DFT results

| crystal | space group | case | functional | remark | result |
|---|---|---|---|---|---|
| amorphous hydrogenated carbon (a-C:H) containing 36 at.% hydrogen (C₉₆H₅₄ model) | - | one Kr atom, bottleneck of one simulation box, all-C ring of size 17, nearest atom of the unperturbed glass 1.51 Å from the center, minimum guest–host separation r(Kr···H) = 2.21 Å | r2SCAN+rVV10 | the glass is a bond-switching model | length of the activated jump 5.1 angstrom; largest net atomic displacement in the glass network on barrier crossing 1.3 angstrom; energy barrier for that single jump from its higher-energy side at coarser settings 1.55 eV; Em of that single hop from its lower-energy site (coarser settings) 2.28 eV |
| a free-standing (001) film of 6 cation layers cut from anatase (I41/amd) TiO2 | - | 2×2 cell, with 8 H2O taken up on each face per 57 Å² cell | r2SCAN+rVV10 | not checked against measurements | ⟨M–O⟩ bond length of 2-coordinated surface O atoms 1.84 angstrom; average Bader charge of 2-fold coordinated surface O -1.11 e; ⟨M–O⟩ bond length of 3-coordinated surface O atoms 1.97 angstrom; average Bader charge of 3-fold coordinated surface O -1.19 e; ⟨M–OH⟩ bond length for surface OH on 1 metal center 1.94 angstrom; mean QTAIM charge of surface OH with 1 nearest-neighbour cation -0.64 e |
| O diffusion along the coincidence interface of Rh(111) with Al-terminated α-Al2O3(0001) | - | matched at 3:1 surface cells, rotated by 30°, Al2O3 strained by -2.2% and -2.2% | r2SCAN meta-GGA | this method missed its lab check; an idealized interface; a lower path may exist; the cell's two interfaces act on each other across the thin layer | migration activation energy Em of the O interstitial along [1̄01] 1.38 eV; migration activation energy Em of the O interstitial along [12̄1] 1.38 eV |
| gas-phase abstraction Ru(EtCp)(dmpd) + CH3 → Ru(cyclo[C(CH2CH2)CHCHCHCH])(dmpd) + CH4 | - | dmpd: 2,4-dimethylpentadienyl | PBE0-D3(BJ)//ωB97X-D3(BJ) | the same calculation in ωB97M-V missed its lab check on transition metals' reaction enthalpies | ΔrH(298 K) 35.2 kJ/mol |
| monoclinic Ga₂O₃ | - | Sc_Ga defect, charge 0, on the Ga site with 6 O at 1.94 to 2.07 Å, atom: O with 3 Ga at 1.86 to 2.07 Å and 1 Sc at 2.13 Å, 2.1 Å from the defect | r2SCAN meta-GGA | - | QTAIM atomic charge of O in the ground state -1.33 e; change in O Bader charge relative to the perfect crystal -0.02 e |
| polar orthorhombic (Pca21) ZrO₂ | - | (001) film biaxially strained by -2%, P reversal in 32 f.u., lowest path found, path unconstrained | HSE06 on r2SCAN+rVV10 geometries | - | calculated energy band gap (at the transition state) 5.54 eV |
| bond scission of adsorbed MoO₂Cl₂ that gives MoOCl₂* and O* on molybdenum (110) | - | - | RPBE//rev-vdW-DF2 | the saddle has no imaginary mode on a rigid slab; it probably has a faster way to split; further bonds break past the saddle | Ea from the adsorbed reactant 0.07 eV; apparent activation energy relative to the gas-phase reactant -2.80 eV |
| amorphous HfO₂ with 6.7 OH/nm² | - | tetrakis(ethylmethylamido)hafnium adsorbed on a full inhibitor layer of aniline (bound by aniline + OH* → C6H6N* + H2O; 4.2 per nm²), less one molecule per cell,, surface cell area 1.19 nm² | HSE06-D3(BJ)//r2SCAN+rVV10 | not checked against measurements; crowded by its periodic images; one patch of a glass that a learned potential made | molecular adsorption energy (negative if bound) -1.03 eV |
| AlCl adsorbed on Ir(111) | - | supercell area of 1.03 nm² | rev-vdW-DF2 | at best metastable in rev-vdW-DF2 | eΦ at an adsorbate coverage of 12.6 per nm² 4.79 eV; average QTAIM (Bader) charge per adsorbate at 12.6 nm⁻² 1.27 e |
| methylated a-SiO₂ slab modeling SiOCH, bearing 2.8 Si-CH₃ groups and 1.4 OH groups per nm² | - | reaction O-H* + SiMe3(NHSiMe3) → O-SiMe3* + SiMe3(NH2) (SiMe3(NHSiMe3) = hexamethyldisilazane), supercell area 1.45 nm², p_gas = 10 Pa | transition-state theory on HSE06-D3(BJ)//r2SCAN+rVV10 | r2SCAN+rVV10 missed its lab check on sticking probabilities; one patch of a glass that a learned potential made; the slab may have a lower form | lg(r_net / s⁻¹) per site, competing pathways excluded, T = 150 °C -1.0; lg(r_net / s⁻¹) per site, competing pathways excluded, T = 250 °C -1.4; lg(r_net / s⁻¹) per site, competing pathways excluded, T = 350 °C -1.7; lg(r_net / s⁻¹) per site, competing pathways excluded, T = 450 °C -1.9 |
| dissociation of adsorbed CH₂CH into adsorbed C₂H₂ and H on the Al/Co-terminated CoAl(110) surface | - | - | rev-vdW-DF2 | - | TS C···H distance (bond cleavage) 1.56 angstrom; magnitude of the imaginary vibrational wavenumber at the saddle point, slab kept rigid 704 cm-1; net charge on the adsorbate at the saddle point (Bader partitioning) -1.22 e; change in forward activation energy on including zero-point energy -0.13 eV |
| AlNi | Pm3̄m | unsupported (110) film with a thickness of 0.61 nm, made, thickness: 3 atomic layers, top-side adsorbate: ordered O at 8.6 atoms/nm², temperature: 300 K, transport direction: [001] | r2SCAN meta-GGA | not checked against measurements | ballistic conductance per unit width 6.71 G₀/nm; area-specific ballistic conductance G_bal/A 0.857 ×10¹⁵ S/m²; Sharvin conductance per unit area relative to the bulk value 0.868; bulk-normalized conductivity (CRTA, same τ as bulk) 0.554; ballistic conductance normalised by that of the bare film for the same transport direction 0.722 |
| wurtzite AlN | P63mc | interstitial N, charge +2, spin 1/2, about C1 symmetry, nucleus: N with 4 Al at 1.82 to 1.91 Å, 3.64 Å from the atom with the most spin | r2SCAN on HSE06 geometries | in a test radical the isotropic part was over 25% off the all-electron value | ¹⁴N isotropic hyperfine coupling constant 6.05 MHz; b(¹⁴N) in A∥ = a + 2b 1.70 MHz |
| reaction Al(N(CH3)2)3* + TiCpCl3* → Al(N(CH3)2)3Cl* + TiCpCl2* on Al-terminated Al3Ti(110) | - | - | RPBE//rev-vdW-DF2 | - | transition-state energy relative to the separately adsorbed reactants 1.86 eV |
| the aqueous cleavage of the Ge-H bond of Ge(OH)3-H by HF | - | 3 further explicit waters, etchant at 1 mol/L, associative path | ωB97M-V/C-PCM//B3LYP-D4 | this method missed its lab check | ΔG of the reactant complex vs. separated reactants (25 °C) 22.2 kJ/mol; Gibbs free energy of the first transition state (Ge-F bond formation and 2 H transfers) relative to the separated reactants at 25 °C 45.1 kJ/mol; free energy of the adduct intermediate relative to the isolated reactants at 25 °C 39.5 kJ/mol; ΔG(separated reactants → TS2) for Ge–H bond cleavage with transfer of H at 25 °C 116.9 kJ/mol; ΔG(separated reactants → product complex) at 25 °C -12.5 kJ/mol |
| perovskite NaNbO3 | - | stress-free, space group Cc, pseudocubic axes a ≤ b ≤ c, single domain at 0 K and fixed strain | r2SCAN+rVV10 with PBEsol's Born charges and ε∞ | this method missed its lab check; functionals give different space groups; the cell is polar, so this may be a frozen ferroelectric's response | static relative permittivity along the a axis 42.6; static relative permittivity along the b axis 41.6; static k value in the c direction 41.6 |
| cubic O₃Sc₂ | Ia3̄ | S_O defect, at the chemical-potential limit giving the lowest formation energy, Δμ(S) = 0 eV, Δμ(O) = -2.6 eV (elemental references) | r2SCAN with HSE06 band edges | an unsure finite-size correction; not checked against measurements | formation energy in the +6 charge state with the Fermi level at the valence band maximum -6.03 eV; formation energy in the +5 charge state with the Fermi level at the valence band maximum -5.04 eV; formation energy in the +4 charge state with the Fermi level at the valence band maximum -4.50 eV |
| intermediate formed during Si–O scission of Si(OH)₂F-OSiH₃ (SiO₂ model cluster) by OH⁻ in water | - | 2 further explicit waters, etchant at 1 mol/L, associative path; at this point: adduct | B3LYP-D4/C-PCM | - | Si(central)–O(leaving) bond length 1.745 angstrom |
| glassy phosphosilicate network of composition Si₃₂P₄O₇₄ with 0.125 P atoms per Si | - | one HF molecule, lowest-energy interstitial site of one cell, centre 2.25 Å from the nearest pristine host atom, shortest contact with the host H···O 1.48 Å | PBE0-D3(BJ) on r2SCAN+rVV10 geometries | not checked against measurements; the glass is a bond-switching model | solution energy E_sol (gas-phase reference, negative = bound) -0.66 eV |
| wet chemical oxidation of the Si-Ge bond in SiGe (cluster model SiH(OH)₂-GeH₃) by aqueous H₂O₂ | - | extra explicit H2O: 3, etchant: 1 mol/L, reaction type: multistep oxidation | r2SCAN-D4/SMD//B3LYP-D4 | this method missed its lab check; ωB97M-V's barriers for Ge and SiGe are far above those from measured etch rates | Gibbs free energy of activation ΔG‡ at 25 °C for the greatest climb from the reactants or any previously reached minimum 61.9 kJ/mol; lg(k/s⁻¹) per bond from Eyring theory at 25 °C and c(etchant) = 1 mol/L 2.0 |
| bare (001) surface of C54-TiSi₂ | - | surface Ti atom (bonded to 8 Si, and to Cl and Ta of the adsorbate; level with the adsorbate-free surface's top heavy atom; one of 2 alike) beside intact adsorbed TaCl5, adsorbate coverage of 0.64 per nm² | PBEsol ΔSCF on r2SCAN+rVV10 geometries | its lab check passed, but had no case like this; the thin slab distorts; the surface is metastable, as it has a lower form; its calibration, in a metal, may not carry over; at best metastable, as a reacted form is lower | titanium 2p3/2 electron binding energy below the Fermi level after calibration against a single experimental peak 453.93 eV |
| dissociation of gaseous CoCl₂(PH₃) into CoCl₂ and PH₃ | - | - | CCSD(T)//ωB97X-D3(BJ) | not checked against measurements | bond dissociation energy at 0 K 0.67 eV |
| wurtzite Al0.75Sc0.25N with P on 8.33% of the anion sites | - | stress-free, one quasi-random Al36Sc12P4N44 cell | r2SCAN+rVV10 | - | effective CN of Al 3.8; mean bond length around Al 1.909 angstrom; effective CN of Sc 3.8; mean bond length around Sc 2.114 angstrom; effective CN of N 3.8; mean bond length around N 1.934 angstrom |
| reactant complex of the gas-phase abstraction Ni(EtCp)2 + OH → Ni(cyclo[C(CHCH3)CHCHCHCH])(EtCp) + H2O | - | spin doublet | ωB97X-D3(BJ) | - | entropy relative to the separated reactants at 298 K and 1 bar -157.0 J/(mol K); internuclear distance R(Ni–O) of the additional bond between the two reactant fragments 1.79 angstrom; MBO(Ni–O) for the additional bond between reactants 1 and 2 1.07; sum of Hirshfeld atomic charges Σq over the fragment from reactant 1 0.24 e; net spin population (α − β) on the first reactant moiety 0.90 |